| compound | symmetry | functional | compression modulus [GPa] |
|---|---|---|---|
| trigonal HfTe2 | P-3m1 | optB88-vdW | 26 |
| cubic Mo6PtAl | Pm-3 | MACE-MPA-0 (machine-learned potential) | 266 |